Calculated properties

compound; space group; system; functional; remark; result
YPtAs; P63/mmc; neutral As-on-Pt antisite, 36-atom cell; r2SCAN; -; "average outward movement of the atoms coordinating the defect site 0.197 Å; maximum host-atom displacement Δr_max 0.202 Å"
NbPd14Ag; P4/mmm, no. 123; Nb_Pd⁰ (site 5 of 5), 32-atom cell, from the pure elements; r2SCAN; -; E_form -1.6 eV
Sc3Ir2Co; P-3m1, no. 164; -; PBEsol; -; net magnetization 0.0 Bohr magnetons per atom
Al2CS(110) surface; I-42d, no. 122; 8.9 Å film; PBEsol; -; calculated lowest direct band-gap energy E_dir 1.027 eV
Pt2NiCu2Al7; Cm; neutral Al-on-Cu antisite (next to 5 Al and 3 Ni), 36-atom cell; HISS; doubtful; DOS within ~0.4 eV of E_F 0.340 states/eV per atom
Cs6GaBAs4; C2, no. 5; -; PET-OMat-S (machine-learned potential); doubtful: it relaxed to a cell whose proportions differ from the given one's by over 8%; average volume per atom 44 Å³/atom
Mg4In4Sn(001) surface; I4/mmm, no. 139; 6.6 Å film; r²SCAN+SOC; -; γ_surf 0.6 J/m2
Cs2K2OsO4(010) surface; C2/m, no. 12; 12.8 Å film; PBEsol; -; electron affinity χ 2.3 eV